Relaxed structures from a DFT study of the reaction N-H* + SiH2Cl2 → N-SiH2Cl* + HCl (first ligand exchange) on TiN(111), with a full layer of NH in the places of the next N

They can include metastable forms and reference structures, such as a clean host or a free molecule. Learned potentials proposed many of the starting structures, and made any amorphous part.

A slab (Cl2H14N48O12SiTi48), relaxed in r2SCAN+rVV10 with the first 48 atoms held:
125
Lattice="10.3475 0 0 -5.1737 8.9612 0 0 0 27.5" pbc="T T F"
O 1.725 0 6
O 6.898 0 6
O -0.862 1.494 6
O 4.311 1.494 6
O 1.725 2.987 6
O 6.898 2.987 6
O -0.862 4.481 6
O 4.311 4.481 6
O -3.449 5.974 6
O 1.725 5.974 6
O -0.862 7.468 6
O 4.312 7.468 6
Ti 3.449 0 6.95
Ti 8.623 0 6.95
Ti 0.862 1.494 6.95
Ti 6.036 1.494 6.95
Ti -1.725 2.987 6.95
Ti 3.449 2.987 6.95
Ti 0.862 4.481 6.95
Ti 6.036 4.481 6.95
Ti -1.725 5.974 6.95
Ti 3.449 5.974 6.95
Ti -4.311 7.468 6.95
Ti 0.862 7.468 6.95
N 0 0 8.169
N 5.174 0 8.169
N 2.587 1.494 8.169
N 7.761 1.494 8.169
N 0 2.987 8.169
N 5.174 2.987 8.169
N -2.587 4.481 8.169
N 2.587 4.481 8.169
N 0 5.974 8.169
N 5.174 5.974 8.169
N -2.587 7.468 8.169
N 2.587 7.468 8.169
Ti 1.725 0 9.389
Ti 6.898 0 9.389
Ti -0.862 1.494 9.389
Ti 4.311 1.494 9.389
Ti 1.725 2.987 9.389
Ti 6.898 2.987 9.389
Ti -0.862 4.481 9.389
Ti 4.311 4.481 9.389
Ti -3.449 5.974 9.389
Ti 1.725 5.974 9.389
Ti -0.862 7.468 9.389
Ti 4.312 7.468 9.389
N 3.449 0 10.611
N 8.623 0 10.609
N 0.863 1.494 10.609
N 6.036 1.493 10.61
N -1.724 2.988 10.609
N 3.449 2.987 10.609
N 0.862 4.481 10.61
N 6.036 4.481 10.608
N -1.724 5.975 10.61
N 3.449 5.975 10.611
N -4.311 7.468 10.61
N 0.862 7.468 10.61
Ti 0.001 0 11.832
Ti 5.173 0 11.837
Ti 2.587 1.495 11.833
Ti 7.761 1.495 11.831
Ti 0 2.985 11.832
Ti 5.175 2.989 11.829
Ti -2.587 4.48 11.831
Ti 2.587 4.48 11.834
Ti 0 5.976 11.836
Ti 5.175 5.974 11.832
Ti -2.587 7.469 11.836
Ti 2.588 7.469 11.836
N 4.31 1.494 13.049
N 6.898 2.988 13.049
N -0.864 4.48 13.048
N 4.311 7.468 13.05
N 1.724 0 13.052
N -0.863 1.493 13.05
N 1.724 2.986 13.05
N 4.312 4.481 13.05
N -3.45 5.974 13.051
N 1.724 5.976 13.052
N -0.862 7.469 13.057
N 1.724 8.96 13.052
Ti 8.621 0.006 14.283
Ti 0.865 1.494 14.285
Ti 6.039 1.496 14.274
Ti -1.722 2.992 14.283
Ti 3.453 2.985 14.284
Ti 0.866 4.477 14.278
Ti 6.034 4.483 14.284
Ti -1.728 5.976 14.284
Ti 3.446 5.975 14.283
Ti 0.862 7.466 14.301
Ti 6.03 7.47 14.283
Ti -1.725 8.957 14.288
N 5.175 0.004 15.354
N 10.345 0 15.357
N 2.588 1.493 15.357
N 7.761 1.496 15.352
N 0.001 2.99 15.355
N 5.175 2.986 15.355
N -2.587 4.481 15.357
N 2.587 4.479 15.35
N -0.001 5.97 15.351
N 5.171 5.975 15.356
N -2.59 7.467 15.356
N 2.588 7.467 15.357
H 10.337 0.002 16.371
H 5.192 0.078 16.364
H 2.584 1.5 16.372
H 7.752 1.497 16.366
H 0.001 2.99 16.37
H 5.184 2.983 16.37
H 2.586 4.486 16.364
H 7.751 4.47 16.371
H 0.003 5.885 16.361
H 5.164 5.972 16.371
H -2.615 7.463 16.37
H 2.628 7.477 16.37
H -0.638 7.525 17.973
Cl 1.766 8.931 18.705
Cl 1.365 5.607 18.755
Si 0.429 7.41 18.983
H -0.075 7.496 20.365

A slab (Cl2H14N48O12SiTi48), relaxed in r2SCAN+rVV10 with the first 48 atoms held:
125
Lattice="10.3475 0 0 -5.1737 8.9612 0 0 0 27.5" pbc="T T F"
O 1.725 0 6
O 6.898 0 6
O -0.862 1.494 6
O 4.311 1.494 6
O 1.725 2.987 6
O 6.898 2.987 6
O -0.862 4.481 6
O 4.311 4.481 6
O -3.449 5.974 6
O 1.725 5.974 6
O -0.862 7.468 6
O 4.312 7.468 6
Ti 3.449 0 6.95
Ti 8.623 0 6.95
Ti 0.862 1.494 6.95
Ti 6.036 1.494 6.95
Ti -1.725 2.987 6.95
Ti 3.449 2.987 6.95
Ti 0.862 4.481 6.95
Ti 6.036 4.481 6.95
Ti -1.725 5.974 6.95
Ti 3.449 5.974 6.95
Ti -4.311 7.468 6.95
Ti 0.862 7.468 6.95
N 0 0 8.169
N 5.174 0 8.169
N 2.587 1.494 8.169
N 7.761 1.494 8.169
N 0 2.987 8.169
N 5.174 2.987 8.169
N -2.587 4.481 8.169
N 2.587 4.481 8.169
N 0 5.974 8.169
N 5.174 5.974 8.169
N -2.587 7.468 8.169
N 2.587 7.468 8.169
Ti 1.725 0 9.389
Ti 6.898 0 9.389
Ti -0.862 1.494 9.389
Ti 4.311 1.494 9.389
Ti 1.725 2.987 9.389
Ti 6.898 2.987 9.389
Ti -0.862 4.481 9.389
Ti 4.311 4.481 9.389
Ti -3.449 5.974 9.389
Ti 1.725 5.974 9.389
Ti -0.862 7.468 9.389
Ti 4.312 7.468 9.389
N 3.449 0 10.611
N 8.623 0 10.611
N 0.862 1.494 10.611
N 6.036 1.493 10.611
N -1.724 2.988 10.61
N 3.449 2.987 10.61
N 0.862 4.482 10.611
N 6.037 4.481 10.61
N -1.724 5.975 10.611
N 3.449 5.974 10.611
N -4.311 7.468 10.61
N 0.862 7.468 10.611
Ti 0.002 0 11.833
Ti 5.174 0 11.837
Ti 2.587 1.495 11.833
Ti 7.761 1.494 11.835
Ti 0 2.989 11.834
Ti 5.174 2.989 11.833
Ti -2.587 4.481 11.834
Ti 2.587 4.48 11.834
Ti 0 5.975 11.837
Ti 5.176 5.974 11.832
Ti -2.588 7.469 11.835
Ti 2.586 7.468 11.836
N 4.31 1.494 13.05
N 4.313 7.468 13.049
N 1.724 0 13.052
N -0.862 1.494 13.05
N 1.725 2.987 13.052
N 6.898 2.988 13.051
N -0.863 4.481 13.052
N 4.312 4.479 13.05
N -3.45 5.974 13.052
N 1.723 5.974 13.053
N -0.862 7.467 13.055
N 1.724 8.96 13.054
Ti 3.447 -0.001 14.282
Ti 8.622 0.004 14.283
Ti 0.862 1.494 14.285
Ti 6.039 1.496 14.282
Ti -1.722 2.991 14.284
Ti 3.451 2.984 14.285
Ti 0.865 4.481 14.285
Ti 6.036 4.481 14.286
Ti -1.725 5.977 14.286
Ti 3.45 5.971 14.275
Ti 0.863 7.47 14.298
Ti 6.032 7.468 14.287
N 2.589 7.467 15.35
N 5.172 0.003 15.354
N 10.346 0 15.357
N 2.589 1.493 15.358
N 7.763 1.495 15.352
N 0 2.988 15.356
N 5.174 2.986 15.357
N -2.587 4.481 15.358
N 2.588 4.48 15.354
N 0 5.973 15.36
N 5.17 5.975 15.357
N -2.589 7.468 15.357
H 10.33 0.007 16.371
H 5.139 0.053 16.366
H 2.587 1.492 16.372
H 7.766 1.516 16.366
H 0 2.989 16.371
H 5.179 2.971 16.371
H 2.604 4.476 16.369
H 7.758 4.476 16.372
H -0.015 5.949 16.374
H 5.166 5.972 16.372
H 2.673 7.43 16.358
H -2.607 7.473 16.372
H 0.909 7.55 17.956
Cl 6.27 1.347 18.761
Cl 3.605 8.086 18.806
Si 1.585 8.338 19.002
H 1.206 7.937 20.368

A slab (Cl2H14N48O12SiTi48), relaxed in r2SCAN+rVV10 with the first 48 atoms held:
125
Lattice="10.3475 0 0 -5.1737 8.9612 0 0 0 27.5" pbc="T T F"
O 1.725 0 6
O 6.898 0 6
O -0.862 1.494 6
O 4.311 1.494 6
O 1.725 2.987 6
O 6.898 2.987 6
O -0.862 4.481 6
O 4.311 4.481 6
O -3.449 5.974 6
O 1.725 5.974 6
O -0.862 7.468 6
O 4.312 7.468 6
Ti 3.449 0 6.95
Ti 8.623 0 6.95
Ti 0.862 1.494 6.95
Ti 6.036 1.494 6.95
Ti -1.725 2.987 6.95
Ti 3.449 2.987 6.95
Ti 0.862 4.481 6.95
Ti 6.036 4.481 6.95
Ti -1.725 5.974 6.95
Ti 3.449 5.974 6.95
Ti -4.311 7.468 6.95
Ti 0.862 7.468 6.95
N 0 0 8.169
N 5.174 0 8.169
N 2.587 1.494 8.169
N 7.761 1.494 8.169
N 0 2.987 8.169
N 5.174 2.987 8.169
N -2.587 4.481 8.169
N 2.587 4.481 8.169
N 0 5.974 8.169
N 5.174 5.974 8.169
N -2.587 7.468 8.169
N 2.587 7.468 8.169
Ti 1.725 0 9.389
Ti 6.898 0 9.389
Ti -0.862 1.494 9.389
Ti 4.311 1.494 9.389
Ti 1.725 2.987 9.389
Ti 6.898 2.987 9.389
Ti -0.862 4.481 9.389
Ti 4.311 4.481 9.389
Ti -3.449 5.974 9.389
Ti 1.725 5.974 9.389
Ti -0.862 7.468 9.389
Ti 4.312 7.468 9.389
N 3.45 0 10.611
N 8.622 0 10.611
N 0.862 1.494 10.61
N 6.036 1.493 10.611
N -1.725 2.987 10.611
N 3.45 2.987 10.611
N 0.862 4.481 10.61
N 6.036 4.48 10.611
N -1.724 5.974 10.611
N 3.449 5.975 10.611
N -4.312 7.468 10.61
N 0.862 7.468 10.612
Ti 0.003 0.001 11.832
Ti 5.176 0.001 11.839
Ti 2.586 1.496 11.832
Ti 7.759 1.493 11.838
Ti 0.001 2.988 11.832
Ti 5.174 2.988 11.836
Ti -2.587 4.481 11.834
Ti 2.588 4.481 11.833
Ti -0.001 5.973 11.835
Ti 5.174 5.974 11.832
Ti -2.588 7.467 11.832
Ti 2.586 7.469 11.837
N 1.723 0 13.05
N -0.861 1.494 13.049
N 4.313 7.468 13.049
N 6.897 0 13.058
N 4.312 1.495 13.052
N 1.725 2.987 13.052
N 6.897 2.987 13.053
N -0.862 4.481 13.051
N 4.312 4.48 13.051
N -3.449 5.974 13.051
N 1.723 5.974 13.052
N -0.862 7.466 13.051
Ti 3.443 0.001 14.274
Ti 8.622 0.001 14.285
Ti 0.859 1.495 14.285
Ti 6.039 1.494 14.297
Ti -1.722 2.994 14.279
Ti 3.45 2.984 14.287
Ti 0.864 4.482 14.285
Ti 6.039 4.481 14.285
Ti -1.724 5.979 14.285
Ti 3.452 5.97 14.278
Ti 0.866 7.469 14.295
Ti 6.033 7.469 14.285
N -0.001 0.001 15.355
N 5.169 0.001 15.353
N 2.587 1.492 15.355
N 7.765 1.497 15.355
N -0.001 2.988 15.356
N 5.174 2.988 15.361
N -2.585 4.483 15.355
N 2.588 4.48 15.355
N 0 5.976 15.36
N 5.173 5.976 15.356
N -2.586 7.47 15.355
N 2.591 7.465 15.354
H 10.333 0 16.369
H 2.577 1.492 16.369
H 7.826 1.534 16.367
H -0.005 2.979 16.371
H 5.173 3.001 16.375
H -2.584 4.481 16.369
H 2.591 4.483 16.369
H -0.008 5.947 16.375
H 5.173 5.976 16.371
H 2.66 7.422 16.365
H -2.599 7.469 16.37
H -0.101 8.941 16.361
H 6.212 1.205 18.062
H 0.951 7.707 18.089
Si 1.466 8.928 18.736
Cl 3.512 8.857 18.729
Cl 5.963 0.012 20.661

A slab (Cl2H14N48O12SiTi48), relaxed in r2SCAN+rVV10 with the first 48 atoms held:
125
Lattice="10.3475 0 0 -5.1737 8.9612 0 0 0 27.5" pbc="T T F"
O 1.725 0 6
O 6.898 0 6
O -0.862 1.494 6
O 4.312 1.494 6
O 1.725 2.987 6
O 6.898 2.987 6
O -0.862 4.481 6
O 4.312 4.481 6
O -3.449 5.974 6
O 1.725 5.974 6
O -0.862 7.468 6
O 4.312 7.468 6
Ti 3.449 0 6.95
Ti 8.623 0 6.95
Ti 0.862 1.494 6.95
Ti 6.036 1.494 6.95
Ti -1.725 2.987 6.95
Ti 3.449 2.987 6.95
Ti 0.862 4.481 6.95
Ti 6.036 4.481 6.95
Ti -1.725 5.974 6.95
Ti 3.449 5.974 6.95
Ti -4.312 7.468 6.95
Ti 0.862 7.468 6.95
N 0 0 8.17
N 5.174 0 8.17
N 2.587 1.494 8.17
N 7.761 1.494 8.17
N 0 2.987 8.17
N 5.174 2.987 8.17
N -2.587 4.481 8.17
N 2.587 4.481 8.17
N 0 5.974 8.17
N 5.174 5.974 8.17
N -2.587 7.468 8.17
N 2.587 7.468 8.17
Ti 1.725 0 9.389
Ti 6.898 0 9.389
Ti -0.862 1.494 9.389
Ti 4.312 1.494 9.389
Ti 1.725 2.987 9.389
Ti 6.898 2.987 9.389
Ti -0.862 4.481 9.389
Ti 4.312 4.481 9.389
Ti -3.449 5.974 9.389
Ti 1.725 5.974 9.389
Ti -0.862 7.468 9.389
Ti 4.312 7.468 9.389
N 3.45 0 10.611
N 8.623 0.001 10.612
N 0.862 1.494 10.611
N 6.037 1.493 10.611
N -1.725 2.987 10.611
N 3.45 2.987 10.61
N 0.863 4.481 10.611
N 6.036 4.481 10.611
N -1.724 5.975 10.611
N 3.449 5.975 10.611
N -4.311 7.468 10.61
N 0.862 7.468 10.612
Ti 0.003 0.001 11.834
Ti 5.175 0.001 11.838
Ti 2.587 1.495 11.832
Ti 7.761 1.495 11.837
Ti 0 2.988 11.834
Ti 5.173 2.989 11.834
Ti -2.587 4.481 11.834
Ti 2.588 4.48 11.833
Ti 0 5.974 11.836
Ti 5.176 5.976 11.832
Ti -2.588 7.468 11.833
Ti 2.586 7.469 11.837
N 4.312 4.48 13.05
N 4.313 7.468 13.049
N 1.723 0 13.051
N 6.898 -0.001 13.057
N -0.861 1.494 13.052
N 4.312 1.495 13.051
N 1.725 2.986 13.051
N 6.898 2.987 13.053
N -0.863 4.481 13.051
N -3.449 5.975 13.052
N 1.723 5.975 13.052
N -0.861 7.467 13.052
Ti 3.444 0 14.276
Ti 8.623 0.003 14.286
Ti 0.861 1.495 14.286
Ti 6.038 1.495 14.288
Ti -1.721 2.994 14.285
Ti 3.45 2.984 14.286
Ti 0.866 4.483 14.282
Ti 6.038 4.481 14.285
Ti -1.725 5.978 14.283
Ti 3.452 5.969 14.274
Ti 0.864 7.469 14.302
Ti 6.033 7.468 14.286
N 5.17 0.002 15.354
N 10.345 -0.001 15.36
N 2.587 1.492 15.357
N 7.763 1.496 15.356
N 0.001 2.99 15.357
N 5.174 2.987 15.358
N -2.585 4.483 15.358
N 2.589 4.48 15.352
N 0.001 5.974 15.359
N 5.172 5.974 15.356
N -2.588 7.469 15.353
N 2.591 7.466 15.352
H 5.097 0.025 16.365
H 2.586 1.488 16.372
H 7.779 1.519 16.37
H 0.01 2.999 16.372
H 5.17 2.998 16.373
H -2.582 4.496 16.372
H 2.583 4.492 16.366
H -0.021 5.939 16.372
H 5.167 5.97 16.371
H 2.662 7.408 16.361
H -2.58 7.476 16.367
H 5.176 8.955 16.375
H 1.635 8.808 17.95
Cl -0.84 7.545 18.716
Cl 2.18 6.099 18.756
Si 1.163 7.86 18.976
H 1.376 8.342 20.352

A slab (ClH13N48O12SiTi48), relaxed in r2SCAN+rVV10 with the first 48 atoms held:
123
Lattice="10.3475 0 0 -5.1737 8.9612 0 0 0 27.5" pbc="T T F"
O 1.725 0 6
O 6.898 0 6
O -0.862 1.494 6
O 4.311 1.494 6
O 1.725 2.987 6
O 6.898 2.987 6
O -0.862 4.481 6
O 4.311 4.481 6
O -3.449 5.974 6
O 1.725 5.974 6
O -0.862 7.468 6
O 4.312 7.468 6
Ti 3.449 0 6.95
Ti 8.623 0 6.95
Ti 0.862 1.494 6.95
Ti 6.036 1.494 6.95
Ti -1.725 2.987 6.95
Ti 3.449 2.987 6.95
Ti 0.862 4.481 6.95
Ti 6.036 4.481 6.95
Ti -1.725 5.974 6.95
Ti 3.449 5.974 6.95
Ti -4.311 7.468 6.95
Ti 0.862 7.468 6.95
N 0 0 8.169
N 5.174 0 8.169
N 2.587 1.494 8.169
N 7.761 1.494 8.169
N 0 2.987 8.169
N 5.174 2.987 8.169
N -2.587 4.481 8.169
N 2.587 4.481 8.169
N 0 5.974 8.169
N 5.174 5.974 8.169
N -2.587 7.468 8.169
N 2.587 7.468 8.169
Ti 1.725 0 9.389
Ti 6.898 0 9.389
Ti -0.862 1.494 9.389
Ti 4.311 1.494 9.389
Ti 1.725 2.987 9.389
Ti 6.898 2.987 9.389
Ti -0.862 4.481 9.389
Ti 4.311 4.481 9.389
Ti -3.449 5.974 9.389
Ti 1.725 5.974 9.389
Ti -0.862 7.468 9.389
Ti 4.312 7.468 9.389
N 3.451 0 10.61
N 8.623 0 10.611
N 0.862 1.493 10.609
N 6.036 1.494 10.61
N -1.725 2.987 10.609
N 3.449 2.988 10.609
N 0.862 4.48 10.609
N 6.035 4.482 10.609
N -1.724 5.975 10.609
N 3.449 5.976 10.612
N -4.311 7.468 10.61
N 0.864 7.468 10.611
Ti 5.178 0.002 11.836
Ti 2.589 1.493 11.826
Ti 7.758 1.494 11.834
Ti -0.002 2.983 11.83
Ti 5.174 2.99 11.829
Ti -2.587 4.482 11.826
Ti 2.586 4.483 11.835
Ti 0.001 5.975 11.833
Ti 5.173 5.977 11.836
Ti -2.584 7.468 11.831
Ti 2.588 7.47 11.842
Ti -5.173 8.959 11.834
N 1.726 -0.001 13.049
N 4.312 1.494 13.048
N 1.725 2.986 13.046
N 6.897 2.988 13.048
N -0.864 4.481 13.045
N -3.449 5.974 13.049
N 9.482 1.488 13.051
N 4.31 4.485 13.053
N 1.726 5.977 13.054
N -0.858 7.469 13.053
N 4.309 7.467 13.057
N 1.725 8.96 13.058
Ti 8.628 0.012 14.285
Ti 0.865 1.5 14.279
Ti 6.037 1.488 14.286
Ti -1.721 2.992 14.278
Ti 3.452 2.986 14.284
Ti 0.864 4.484 14.279
Ti 6.036 4.477 14.283
Ti -1.728 5.974 14.283
Ti 3.452 5.969 14.293
Ti 0.855 7.465 14.291
Ti 6.032 7.469 14.286
Ti -1.728 8.959 14.284
N 0.001 2.99 15.348
N 2.587 4.471 15.342
N -0.008 5.969 15.344
N 0.004 0.006 15.351
N 5.171 -0.001 15.355
N 2.586 1.493 15.352
N 7.764 1.499 15.353
N 5.175 2.985 15.353
N 7.76 4.479 15.352
N 5.175 5.972 15.356
N -2.59 7.468 15.354
N 2.581 7.458 15.423
H 0.062 0.021 16.364
H 5.149 0.017 16.37
H 2.588 1.501 16.366
H 7.747 1.563 16.365
H 0.009 3.005 16.363
H 5.168 2.989 16.368
H -2.58 4.483 16.367
H 2.554 4.487 16.356
H 0.02 5.947 16.358
H 5.204 5.961 16.37
H -2.582 7.461 16.369
Si 2.678 7.639 17.092
H 4.065 7.65 17.623
H 1.96 8.828 17.618
Cl 1.802 6.076 18.2

A slab (ClH13N48O12SiTi48), relaxed in r2SCAN+rVV10 with the first 48 atoms held:
123
Lattice="10.3475 0 0 -5.1737 8.9612 0 0 0 27.5" pbc="T T F"
O 1.725 0 6
O 6.898 0 6
O -0.862 1.494 6
O 4.311 1.494 6
O 1.725 2.987 6
O 6.898 2.987 6
O -0.862 4.481 6
O 4.311 4.481 6
O -3.449 5.974 6
O 1.725 5.974 6
O -0.862 7.468 6
O 4.312 7.468 6
Ti 3.449 0 6.95
Ti 8.623 0 6.95
Ti 0.862 1.494 6.95
Ti 6.036 1.494 6.95
Ti -1.725 2.987 6.95
Ti 3.449 2.987 6.95
Ti 0.862 4.481 6.95
Ti 6.036 4.481 6.95
Ti -1.725 5.974 6.95
Ti 3.449 5.974 6.95
Ti -4.311 7.468 6.95
Ti 0.862 7.468 6.95
N 0 0 8.169
N 5.174 0 8.169
N 2.587 1.494 8.169
N 7.761 1.494 8.169
N 0 2.987 8.169
N 5.174 2.987 8.169
N -2.587 4.481 8.169
N 2.587 4.481 8.169
N 0 5.974 8.169
N 5.174 5.974 8.169
N -2.587 7.468 8.169
N 2.587 7.468 8.169
Ti 1.725 0 9.389
Ti 6.898 0 9.389
Ti -0.862 1.494 9.389
Ti 4.311 1.494 9.389
Ti 1.725 2.987 9.389
Ti 6.898 2.987 9.389
Ti -0.862 4.481 9.389
Ti 4.311 4.481 9.389
Ti -3.449 5.974 9.389
Ti 1.725 5.974 9.389
Ti -0.862 7.468 9.389
Ti 4.312 7.468 9.389
N 3.45 0 10.609
N 0.861 1.493 10.61
N 6.036 1.495 10.609
N -1.725 2.987 10.609
N 3.448 2.988 10.609
N 0.862 4.48 10.61
N 6.036 4.482 10.608
N -1.723 5.975 10.61
N 3.449 5.975 10.612
N -4.31 7.468 10.61
N 0.864 7.468 10.611
N 3.449 8.96 10.611
Ti 5.175 0.001 11.833
Ti 2.587 1.493 11.827
Ti 7.76 1.493 11.832
Ti -0.001 2.984 11.832
Ti 5.173 2.992 11.828
Ti -2.585 4.482 11.826
Ti 2.585 4.482 11.837
Ti 0.003 5.974 11.836
Ti 5.175 5.976 11.835
Ti -2.584 7.469 11.831
Ti 2.588 7.467 11.842
Ti 5.173 8.958 11.835
N 1.725 0 13.049
N 4.311 1.493 13.045
N 1.723 2.986 13.049
N 6.899 2.988 13.045
N -0.863 4.481 13.049
N -3.448 5.975 13.048
N 9.483 1.489 13.052
N 4.309 4.486 13.052
N 1.725 5.976 13.058
N -0.858 7.468 13.052
N 4.31 7.468 13.057
N 1.726 8.959 13.054
Ti 8.626 0.012 14.29
Ti 0.867 1.499 14.284
Ti 6.037 1.49 14.277
Ti -1.724 2.991 14.284
Ti 3.454 2.985 14.278
Ti 0.864 4.486 14.289
Ti 6.035 4.476 14.278
Ti -1.73 5.975 14.282
Ti 3.454 5.969 14.287
Ti 0.855 7.469 14.291
Ti 6.031 7.47 14.285
Ti -1.726 8.959 14.284
N 5.166 0.005 15.343
N 7.761 1.504 15.343
N 5.175 2.985 15.349
N 0.001 0.004 15.355
N 2.587 1.495 15.352
N 0.002 2.991 15.353
N 2.59 4.476 15.351
N 7.758 4.481 15.352
N -0.003 5.975 15.356
N 5.177 5.97 15.352
N -2.59 7.468 15.354
N 2.581 7.479 15.423
H 0.027 0.013 16.37
H 5.198 0.027 16.358
H 2.599 1.488 16.367
H 7.724 1.487 16.358
H -0.012 2.983 16.368
H 5.189 2.963 16.363
H 2.577 4.413 16.363
H 7.757 4.47 16.367
H -0.029 5.959 16.37
H 5.242 5.952 16.364
H -2.582 7.472 16.369
Si 2.685 7.304 17.092
H 1.991 6.102 17.622
H 4.074 7.322 17.62
Cl 1.781 8.853 18.199

A slab (ClH13N48O12SiTi48), relaxed in r2SCAN+rVV10 with the first 48 atoms held:
123
Lattice="10.3475 0 0 -5.1737 8.9612 0 0 0 27.5" pbc="T T F"
O 1.725 0 6
O 6.898 0 6
O -0.862 1.494 6
O 4.311 1.494 6
O 1.725 2.987 6
O 6.898 2.987 6
O -0.862 4.481 6
O 4.311 4.481 6
O -3.449 5.974 6
O 1.725 5.974 6
O -0.862 7.468 6
O 4.312 7.468 6
Ti 3.449 0 6.95
Ti 8.623 0 6.95
Ti 0.862 1.494 6.95
Ti 6.036 1.494 6.95
Ti -1.725 2.987 6.95
Ti 3.449 2.987 6.95
Ti 0.862 4.481 6.95
Ti 6.036 4.481 6.95
Ti -1.725 5.974 6.95
Ti 3.449 5.974 6.95
Ti -4.311 7.468 6.95
Ti 0.862 7.468 6.95
N 0 0 8.169
N 5.174 0 8.169
N 2.587 1.494 8.169
N 7.761 1.494 8.169
N 0 2.987 8.169
N 5.174 2.987 8.169
N -2.587 4.481 8.169
N 2.587 4.481 8.169
N 0 5.974 8.169
N 5.174 5.974 8.169
N -2.587 7.468 8.169
N 2.587 7.468 8.169
Ti 1.725 0 9.389
Ti 6.898 0 9.389
Ti -0.862 1.494 9.389
Ti 4.311 1.494 9.389
Ti 1.725 2.987 9.389
Ti 6.898 2.987 9.389
Ti -0.862 4.481 9.389
Ti 4.311 4.481 9.389
Ti -3.449 5.974 9.389
Ti 1.725 5.974 9.389
Ti -0.862 7.468 9.389
Ti 4.312 7.468 9.389
N 3.451 0 10.61
N 8.623 -0.001 10.611
N 0.862 1.493 10.61
N 6.036 1.494 10.61
N 3.449 2.989 10.61
N 8.622 2.986 10.61
N 0.861 4.48 10.61
N 6.035 4.483 10.609
N -1.723 5.974 10.61
N 3.449 5.976 10.611
N -4.31 7.468 10.61
N 0.864 7.468 10.611
Ti 5.178 0.002 11.836
Ti 2.588 1.494 11.827
Ti 7.758 1.492 11.835
Ti -0.002 2.983 11.833
Ti 5.175 2.989 11.828
Ti -2.586 4.482 11.827
Ti 2.584 4.484 11.836
Ti 0.001 5.974 11.834
Ti 5.173 5.977 11.834
Ti -2.583 7.468 11.832
Ti 2.587 7.469 11.842
Ti -5.173 8.959 11.834
N 1.725 0 13.049
N 4.311 1.495 13.048
N 1.723 2.986 13.049
N 6.897 2.988 13.048
N -0.862 4.48 13.049
N -3.448 5.974 13.049
N 6.899 0 13.057
N 9.483 1.489 13.051
N 4.309 4.485 13.05
N 1.725 5.975 13.056
N -0.858 7.468 13.052
N 4.31 7.467 13.055
Ti 8.628 0.008 14.28
Ti 0.865 1.495 14.286
Ti 6.037 1.491 14.289
Ti -1.723 2.991 14.281
Ti 3.45 2.986 14.283
Ti 0.865 4.483 14.29
Ti 6.036 4.481 14.283
Ti -1.725 5.974 14.285
Ti 3.451 5.974 14.289
Ti 0.858 7.466 14.281
Ti 6.034 7.469 14.288
Ti -1.726 8.958 14.282
N 2.586 4.472 15.342
N 5.182 5.972 15.344
N 0.003 0.001 15.354
N 5.171 0.004 15.351
N 2.588 1.492 15.351
N 7.759 1.498 15.352
N -0.001 2.986 15.352
N 5.172 2.99 15.352
N -2.587 4.479 15.351
N -0.001 5.972 15.355
N -2.584 7.468 15.353
N 2.593 7.459 15.427
H 0.003 0.019 16.369
H 2.589 1.499 16.365
H 7.791 1.545 16.366
H 0.003 2.994 16.367
H 5.168 2.998 16.367
H 2.622 4.494 16.356
H 7.752 4.483 16.366
H -0.021 5.979 16.37
H 5.148 5.95 16.359
H -2.598 7.465 16.368
H -0.052 8.958 16.365
Si 2.504 7.634 17.1
H 1.121 7.663 17.644
H 3.233 8.812 17.639
Cl 3.362 6.064 18.215
